Computed values

* B2 ScAg [Pm-3m]: r2SCAN meta-GGA density of states within about 0.2 eV of the Fermi level 0.709 states/eV per atom, Drude plasma energy (mean over directions) 5.388 eV, resistivity times mean free path, ρλ (mean over directions) 9.857 10⁻¹⁶ Ω m²
* Cd3V [No. 139], in the VAl3 lattice: WC density of states within about 0.2 eV of the Fermi level 0.857 states/eV per atom, mean Fermi velocity 2.834 10⁵ m/s, spin polarisation near the Fermi level 4.97 %, largest spin moment on one atom 1.810 μB